Calculated properties

Calculations on NiRhSn4 (P4/mmm) with r2SCAN yield an intrinsic resistivity at 300 K of 14.2 uOhm cm.
With r2SCAN, we obtain for Cu3Si (P63/mmc) a theoretical density of 7.82 g/cm³, a signed distance to the hull of all other phases (positive above) of 23 meV per atom, a cohesive energy per atom of 4.14 eV per atom and a density of states at the Fermi level of 0.25 per eV per atom.
Calculations on ordered InTe0.75Se0.25 (P2/c) with r2SCAN+rVV10 yield a phonon MFP at 50% of cumulative κL at 300 K from the Boltzmann transport equation with r2SCAN of 5.9 nm, a four-phonon scattering fraction for heat-carrying modes at 300 K from the Boltzmann transport equation with r2SCAN of 19.5 % and a gain in phonon thermal conductivity at 300 K on removing isotope scattering (r2SCAN with a dispersion correction) of 0.2 %.
Calculations on the (102) surface plane of Co2P (Pnma) with r2SCAN yield an E_surf of 2.04 J/m².
Calculations on Sc2OsZn (P4/mmm) with r2SCAN yield a ΔHf of -0.50 eV per atom.
Calculations on MoPt2 (Immm) with r2SCAN+rVV10 yield a bulk elastic modulus of 307 GPa.
Calculations on Li2Ga7 (Cm) with Boltzmann equation in r2SCAN yield a mode-averaged phonon linewidth normalized by frequency at 300 K with the r2SCAN meta-GGA of 10.2 %.
Calculations on CsPN2 (Cmce) (temperature: 600, bands: hse06, carriers: holes, doping: 19) with derived from AMSET without the carriers' screening of phonons (r2SCAN's bands fitted to HSE06's, with spin-orbit coupling), and from the phonons' Boltzmann equation (r2SCAN) yield a p-type zT_max at 600 K with κ_lat extrapolated from 300 K of 0.082.
Calculations on the (20-21) surface plane of Ca2Zn3Al6 (P-62m) with r2SCAN yield an E_surf of 1.07 J/m².
With r2SCANh, we obtain for InSbTe3 (R3m) a calculated band gap of 0.57 eV.
With G0W0@r2SCAN, we obtain for chalcopyrite AgGaSe2 (I-42d) an electron complexity factor (G0W0) of 0.9, a me* (G0W0, lightest direction) of 0.11 m_e, a me* (G0W0, heaviest direction) of 0.12 m_e, an assured Nv*K* for electrons from one-shot GW of 0.9 and an assured G0W0 electron DOS effective mass of 0.12 m_e.
With r2SCAN, we obtain for the (151) surface plane of PrTl2 (Cmmm) a vacuum work function of 3.27 eV.
Calculations on TiSi2O6 (C2/c) with r2SCAN, from the elastic constants yield a longitudinal sound velocity vl (polycrystalline average) of 8.15 km/s, a vt (polycrystal) of 4.76 km/s and a θD from the elastic constants Cij of 692 K.
Calculations on the (11-20) surface of Tm3Rh4Cd (R-3m) with r2SCAN yield an E_surf of 1.55 J/m².
With r2SCAN+rVV10, we obtain for Ga4Se3S2 (C2/m) an atomic volume of 20.0 Å^3/atom.
With r2SCAN+U, we obtain for Zn4V2O9 (P21) a theoretical density of 4.67 g/cm³ and a signed distance to the hull of all other phases (positive above) of 8 meV per atom.
With r2SCAN+rVV10, we obtain for Mg2ZnO3 (Immm) a bulk elastic modulus of 178 GPa.
With derived from AMSET without the carriers' screening of phonons (r2SCAN's bands fitted to HSE06's, with spin-orbit coupling), and from the phonons' Boltzmann equation (r2SCAN+rVV10), we obtain for CsGaS2-mC16 a peak n-type ZT at 600 K with the lattice thermal conductivity scaled from 300 K of 0.333.
Calculations on the (100) surface of Sr3Ga3N5 (C2/c) with r2SCAN yield an ionization potential (IP) of 2.34 eV.
Calculations on RbBa2Ta3O10 (P4/mmm) with r2SCANh yield a net magnetic moment μ of 0.00 μB/atom.
Calculations on Gd2Co2Al (Immm) with PBEsol yield an average current spin polarisation with electron–phonon scattering alone of -8 %, a maximum current spin polarization in any direction (electron–phonon scattering only) of 20 %, an abs(mean current spin polarization), e–ph scattering only of 8 % and a phonon-limited electrical resistivity at 300 K in the lowest-resistivity direction of 39.89 uOhm cm.
With DD-RSH-CAM with spin-orbit coupling, we obtain for MgPdF6 (R-3) a calculated smallest vertical gap relative to the band gap Eg, both from DD-RSH-CAM of 0.00 eV.
With r2SCAN, we obtain for brezinaite (Cr3S4) a ΔHf of -1.02 eV per atom. Experimentally, it has a formation enthalpy of -599.2 kJ/mol (brezinaite, 298.15 K).
Calculations on Nb5Al2C3 (R-3m) with r2SCAN+rVV10 yield a bulk elastic modulus of 204 GPa.
Calculations on Rb2AuI4 (P4/mmm) with HSE06 yield a calculated Eg (direct) of 1.04 eV.
Calculations on NaSr3TaO6 (R-3c) with BSE on r2SCAN yield a linear dichroism at the O 1s absorption edge of 0.434 Mb and an E_CBM − E_peak for the first O K-edge XANES peak (BSE) of 1.7 eV.
Calculations on SrRh2O4 (Pnma) with HSE06 yield a lattice thermal conductivity along the most conductive direction at 300 K from the Boltzmann transport equation with HSE06 of 50.18 W/(m K) and a HSE06 gain in phonon thermal conductivity at 300 K on removing isotope scattering of 0.95 %.
Calculations on MgRhSb (F-43m) with r2SCAN yield a theoretical density of 6.94 g/cm³, a signed distance to the hull of all other phases (positive above) of 29 meV per atom, a cohesive energy per atom of 3.80 eV per atom and a density of states at the Fermi level of 0.56 per eV per atom.
Calculations on Cu2MgSiTeSe3 (Cm) with AMSET without the carriers' screening of phonons (r2SCAN's bands fitted to HSE06's, with spin-orbit coupling) yield a Fröhlich scattering fraction for holes in the impurity-free crystal at 300 K of 96 %, an AMSET p-type PF_best/PF_worst at 300 K and the optimal doping for the best axis of 2.5, an AMSET best-axis power factor S²σ at optimal hole doping at 300 K of 13.2 μW/(cm K²), a hole conductivity σp from AMSET (10¹⁹ holes/cm³, 300 K) of 70 S/cm and a hole drift mobility μ computed using AMSET at a carrier density of 10¹⁹ cm⁻³ and 300 K of 44 cm²/(V s).
With r2SCAN+U+rVV10, we obtain for CsBiMnCl6 (P312) an atomic volume of 34.2 Å^3/atom.
With r2SCAN, we obtain for MnAs2O6 (P-31m) a stabilisation energy of spiral magnetic order with respect to the lowest-energy collinear order of 0.2 meV per magnetic atom.
Calculations on NaLiGa2Si4O12 (C2) with HSE06 yield a net magnetic moment μ of 0.00 μB/atom.